Computed values

We ran MACE-MPA-0 (machine-learned potential) on NbSi₄C₃Ge₂ [No. 156] and found that its elastic constant C11 is 218.9 GPa, its elastic constant C12 is 106.4 GPa, its elastic constant C13 is 61.30 GPa, its elastic constant C33 is 166.5 GPa and its elastic constant C44 is -31.39 GPa.

We ran MACE-MPA-0 (machine-learned potential) on Co2Pt3Si10 [I4/mmm] and found that its elastic constant C11 is 181.1 GPa, its elastic constant C12 is 101.5 GPa, its elastic constant C13 is 138.3 GPa, its elastic constant C33 is 196.5 GPa and its elastic constant C44 is -12.96 GPa.

We ran PET-OMat-S (machine-learned potential) on TlScTe2 [P4/mmm] and found that its elastic constant C11 is 45.96 GPa, its elastic constant C12 is 56.60 GPa, its elastic constant C13 is 27.40 GPa, its elastic constant C33 is 85.62 GPa and its elastic constant C44 is -1.84 GPa.

We ran PBE+D3(BJ) on SbVC₂ [No. 160] (remark: doubtful: the cell is unstable against strain in DFT) and found that its elastic constant C11 is 225.2 GPa, its elastic constant C12 is 93.17 GPa, its elastic constant C13 is 9.30 GPa, its elastic constant C33 is 47.36 GPa and its elastic constant C44 is -15.42 GPa.